Compound	Space group	System	Method	Remark	IP [eV]
Zn₃SSe₂ (100) surface	I4̄m2	thickness t = 5.9 Å	HISS+SOC	-	6.6
ordered MoSSe₀.₅Te₀.₅	-	arsenic replacing sulfur (As(S)) (site 2 of 2) in a sheet, doped with 12.5% arsenic	r²SCAN+rVV10	doubtful	5.3